DFT results

Q: What does GGA-PBEsol give for monoclinic BaAgBiTe3 (P2_1/m, #11)?
A: The heat of formation is -0.7 eV/atom.

Q: What does r²SCAN give for FrAgCu2S2 (C2/c) (C2/c order)?
A: The heat of formation is -0.6 eV/atom.

Q: What does OFR2 give for orthorhombic MnFe4PdNi2 (Pmmm, #47) (remark: doubtful: it includes the strain energy of another functional's geometry)?
A: The heat of formation is 0.0 eV/atom.

Task: estimate the GGA-PBEsol result for orthorhombic MgHg4STe4 (Imm2, #44).
Answer: heat of formation -0.3 eV/atom

Q: What does OFR2 give for tetragonal TaCu5 (P4/mmm, #123)?
A: The heat of formation is 0.1 eV/atom.

Q: What does DFT-LDA give for monoclinic NaH2I (P2_1/m, #11)?
A: The heat of formation is -0.8 eV/atom.

Q: What does PET-OMAD-S (machine-learned potential) give for tetragonal YTiNbIr2 (I-4m2, #119)?
A: The heat of formation is -0.6 eV/atom.

Task: estimate the GGA-PBEsol result for MnNi6Hg (P4/mmm).
Answer: heat of formation 0.1 eV/atom

Q: What does MACE-MPA-0 (machine-learned potential) give for Ca2LuPd7P3 (I-4m2)?
A: The heat of formation is -0.9 eV/atom.

Task: estimate the DFT-LDA result for triclinic C50H48N6S2 (P-1, #2) (remark: doubtful: it includes the strain energy of another functional's geometry).
Answer: heat of formation 0.0 eV/atom

Task: estimate the TM result for trigonal Ta2Sn2S7Se (P3m1, #156) (remark: doubtful: it includes the strain energy of another functional's geometry).
Answer: heat of formation -0.8 eV/atom

Task: estimate the HSE result for monoclinic Zr4FeNiBi2 (Pm, #6).
Answer: heat of formation -0.2 eV/atom